Formula & Symmetry & Method & Formation energy per atom [eV atom⁻¹] \\
\hline
Cu4PdS4 & I-42m & DFT-r2SCAN & -0.21 \\
Hf2TiSi2 & P4/mbm & DFT-r2SCAN & -0.84 \\
Ba4Pd4Si3 & C2/c & DFT-r2SCAN & -0.69 \\
DySI & Pmmn & r2SCAN+rVV10 & -2.08 \\